Simulation summary

## L12 ScRh$_3$ (100)/rhombohedral Ba$_3$Nb$_2$O$_8$ (01$\bar{1}$2) junction
r2SCAN+rVV10 results
remark: this method failed a lab check: work of separation
work of separation: 1.19 J/m²

## orthorhombic ZnCl$_2$ (010)/hexagonal InGaO$_3$ (10$\bar{1}$0) junction
r2SCAN+rVV10 results
work of separation: 0.708 J/m²
shortest distance across: 1.92 Å
interface dipole: 0.499 eV

## Fm-3m PaAs(100) on Fm-3m Cu(100)
r2SCAN+rVV10 results
work of separation: 2.30 J/m²
shortest distance across: 2.54 Å
contact potential: -1.26 eV

## F-43m SiC(100) on Fm-3m SrS(100)
r2SCAN+rVV10 results
work of separation: 2.26 J/m²
shortest distance across: 1.85 Å
interface dipole: 4.07 eV

## orthorhombic Rb$_2$PtS$_2$ (011)/hexagonal MoTe$_2$ (0001) junction
r2SCAN+rVV10 results
work of separation: 0.357 J/m²
shortest distance across: 3.64 Å
interface dipole: -1.48 eV

## monoclinic Nb$_2$Se$_3$ (10$\bar{1}$)/hexagonal Mg (0001) junction, lattice match 2
r2SCAN+rVV10 results
work of separation: 0.787 J/m²
shortest distance across: 2.61 Å
contact potential: 0.993 eV

## K2NiF4-type Ba$_2$ZrS$_4$ (110)/hexagonal MoSe$_2$ (0001) junction
r2SCAN+rVV10 results
work of separation: 0.225 J/m²
shortest distance across: 3.13 Å
interface dipole: -0.0284 eV

## cubic SrMg (110)/fcc Cu (110) junction
r2SCAN+rVV10 results
work of separation: 2.30 J/m²
shortest distance across: 2.60 Å
contact potential: -1.55 eV

## cubic PbF$_2$ (110)/cubic InP (110) junction
r2SCAN+rVV10 results
work of separation: 0.830 J/m²
shortest distance across: 2.13 Å
interface dipole: -0.931 eV

## cubic KMgF$_3$ (100)/cubic BaSnO$_3$ (100) junction
r2SCAN+rVV10 results
work of separation: 2.03 J/m²
shortest distance across: 1.97 Å
interface dipole: 0.876 eV

## tetragonal AgInSe$_2$ (110)/cubic CdSe (110) junction
r2SCAN+rVV10 results
work of separation: 0.888 J/m²
shortest distance across: 2.61 Å
interface dipole: 0.109 eV

## monoclinic Gd$_3$BiO$_3$ (100)/cubic KMgF$_3$ (100) junction
r2SCAN+rVV10 results
work of separation: 0.777 J/m²
shortest distance across: 1.96 Å
interface dipole: 1.11 eV

## F-43m ZnS(110) on R-3m SrUO4(11-20)
r2SCAN+rVV10 results
work of separation: 1.02 J/m²
shortest distance across: 1.97 Å
interface dipole: 2.87 eV

## rock-salt NiO (100)/cubic ZnGa$_2$O$_4$ (100) junction
r2SCAN+rVV10 results
work of separation: 1.36 J/m²
shortest distance across: 1.92 Å
interface dipole: -0.828 eV

## Ir (111)/orthorhombic perovskite-type SrHfO$_3$ (001) stack
r2SCAN+rVV10 results
remark: this method failed a lab check: a work of adhesion's change between two substrates
work of separation: 1.43 J/m²
work of adhesion (at most twice the metal's surface energy): 1.43 J/m²
contact angle: 121 degrees

## Pnma PtSi(011) on R-3m RbSmSe2(11-20)
r2SCAN+rVV10 results
remark: this method failed a lab check: work of separation
work of separation: 0.990 J/m²

## ReO3-type ScF$_3$ (110)/rhombohedral RbTmS$_2$ (10$\bar{1}$4) junction
r2SCAN+rVV10 results
work of separation: 0.779 J/m²
shortest distance across: 2.12 Å
interface dipole: 3.10 eV

## orthorhombic Zn$_2$SnO$_4$ (101) [spinel (111)]/trigonal PtS$_2$ (0001) junction
r2SCAN+rVV10 results
work of separation: 0.672 J/m²
shortest distance across: 2.18 Å
interface dipole: 0.0394 eV

## Fm-3m ZrB12(111) on Pm-3m MgPd(111)
r2SCAN+rVV10 results
work of separation: 3.16 J/m²
shortest distance across: 2.23 Å
contact potential: 1.20 eV

## tetragonal LaCuOS (001)/orthorhombic Sb$_2$S$_3$ (101) junction, lattice match 2
r2SCAN+rVV10 results
work of separation: 0.746 J/m²
shortest distance across: 2.18 Å
interface dipole: -0.0299 eV

## chalcopyrite AgInTe$_2$ (001)/tetragonal CuInS$_2$ (110) junction
r2SCAN+rVV10 results
work of separation: 0.350 J/m²
shortest distance across: 2.53 Å
interface dipole: 0.118 eV

## orthorhombic Ti$_3$B$_4$ (001)/cubic La (111) junction
r2SCAN+rVV10 results
work of separation: 2.05 J/m²
shortest distance across: 2.96 Å
contact potential: 0.410 eV

## hexagonal Cd (0001)/body-centered cubic Mo (110) junction, lattice match 3
r2SCAN+rVV10 results
work of separation: 2.73 J/m²
shortest distance across: 2.87 Å
contact potential: -0.801 eV

## tetragonal Cu$_2$ZnSiTe$_4$ (110)/rhombohedral NaScO$_2$ (10$\bar{1}$1) junction
r2SCAN+rVV10 results
work of separation: 0.544 J/m²
shortest distance across: 1.91 Å
interface dipole: 2.01 eV

## Pbcn Mo2C(010) on I41/amd TiO2(101)
r2SCAN+rVV10 results
remark: this method failed a lab check: work of separation
work of separation: 1.81 J/m²

## R-3c AlF3(10-14) on Fm-3m GeTe(110)
r2SCAN+rVV10 results
work of separation: 0.345 J/m²
shortest distance across: 2.54 Å
interface dipole: 1.57 eV

## monoclinic Ag$_2$SiS$_3$ (001)/tetragonal BaZrN$_2$ (001) junction
r2SCAN+rVV10 results
work of separation: 0.948 J/m²
shortest distance across: 2.05 Å
interface dipole: 1.60 eV

## fcc Cu (111)/orthorhombic CsPbBr$_3$ (010) junction
r2SCAN+rVV10 results
remark: this method failed a lab check: work of separation
work of separation: 0.782 J/m²

## tetragonal Nb$_5$Se$_4$ (110)/cation-ordered rock-salt Li$_3$NbO$_4$ (110) junction
r2SCAN+rVV10 results
remark: this method failed a lab check: work of separation
work of separation: 0.594 J/m²

## 3C-Ag (110)/CaFe2O4-type SrY$_2$O$_4$ (001) junction
r2SCAN+rVV10 results
remark: this method failed a lab check: work of separation
work of separation: 0.992 J/m²

## face-centered cubic Au (111)/hexagonal Pt$_2$Ge (11$\bar{2}$1) junction
r2SCAN+rVV10 results
work of separation: 2.27 J/m²
shortest distance across: 2.57 Å
contact potential: 0.0878 eV

## cubic CsH (111)/orthorhombic RbO (011) junction, lattice match 3
r2SCAN+rVV10 results
work of separation: 0.290 J/m²
shortest distance across: 2.74 Å
interface dipole: 0.222 eV